Computed values

DFT (PBEsol) predicts that Sb₃Sc₄Se (space group Pmm2) has an elastic Debye temperature of 322.7 K.